compound; space group; case; functional; result
antiperovskite La3InN; Pm-3m; -3% biaxial strain in the (001) plane, other dimensions held; MACE-MPA-0 (machine-learned potential); "energy relative to the unstrained cell 24.36 meV/atom; mean in-plane stress, positive in tension -5.290 GPa"
MgZnO2; P3m1, no. 156; +3% biaxial (0001) strain at constant perpendicular cell length; rigid-ion Morse (force field); "energy relative to the unstrained cell 19.41 meV/atom; mean in-plane stress, positive in tension 8.135 GPa"
GaAl6P7; R3m; +2% uniaxial strain along [1-100]; GFN1-xTB (tight binding); "energy relative to the unstrained cell 2.648 meV/atom; uniaxial stress, positive in tension 1.979 GPa"
rock salt ZrN; -; biaxial ε∥ = -1.5%, (001) plane; MACE-MPA-0 (machine-learned potential); "energy relative to the unstrained cell 9.920 meV/atom; mean in-plane stress, positive in tension -9.023 GPa"
Ag; C2/m; +2.4% biaxial strain in the (001) plane; CHGNet 0.3.0 (machine-learned potential); "energy relative to the unstrained cell 3.223 meV/atom; mean in-plane stress, positive in tension 1.098 GPa"
zinc blende SiGe; -; biaxial ε∥ = +2.4%, (110) plane; Tersoff (force field); "energy relative to the unstrained cell 13.87 meV/atom; mean in-plane stress, positive in tension 4.187 GPa"
HfAsI; P3m1; +1% biaxial strain in the (0001) plane; PBE+D3(BJ); "energy relative to the unstrained cell 1.737 meV/atom; mean in-plane stress, positive in tension 1.039 GPa"
β-quartz SiO2; -; biaxial ε∥ = -2.4%, (10-10) plane; optB88-vdW; "energy relative to the unstrained cell 9.141 meV/atom; mean in-plane stress, positive in tension -4.352 GPa"
CuPt-ordered InGaP2; -; biaxial ε∥ = -1%, (0001) plane; PET-OMAD-S (machine-learned potential); "energy relative to the unstrained cell 2.013 meV/atom; mean in-plane stress, positive in tension -1.452 GPa"
Zr2V2WRe; C2/m, no. 12; +1.5% shear, axes [010] and [100]; PET-OMAD-S (machine-learned potential); "energy relative to the unstrained cell 0.521 meV/atom; shear stress 0.682 GPa"
Fe4AsP; P4mm, no. 99; +2.4% biaxial (001) strain at constant perpendicular cell length; SevenNet-0 (machine-learned potential); "energy relative to the unstrained cell 10.26 meV/atom; mean in-plane stress, positive in tension 5.322 GPa"
SrPbTi2O6; P4/mmm, no. 123; biaxial ε∥ = +2.25%, (001) plane; PBEsol; "energy relative to the unstrained cell 12.87 meV/atom; mean in-plane stress, positive in tension 7.382 GPa"
YLuSi2O7; C2, no. 5; biaxial ε∥ = -1.6%, (001) plane; PET-OMAD-S (machine-learned potential); "energy relative to the unstrained cell 3.940 meV/atom; mean in-plane stress, positive in tension -3.067 GPa"
C; -; two-dimensional (2D) nanosheet, both in-plane lattice constants changed by +3%; rSCAN; "energy relative to the unstrained cell 58.84 meV/atom; mean in-plane stress, positive in tension 11.33 N/m"
Ti2TaNbRu4; P4/mmm; +1.6% biaxial strain in the (001) plane; PET-MAD-S 1.6 (machine-learned potential); "energy relative to the unstrained cell 6.438 meV/atom; mean in-plane stress, positive in tension 4.311 GPa"
W2MoS4Se2; -; two-dimensional (2D) nanosheet, both in-plane lattice constants changed by -3%; GFN1-xTB (tight binding); "energy relative to the unstrained cell 22.25 meV/atom; mean in-plane stress, positive in tension -4.140 N/m"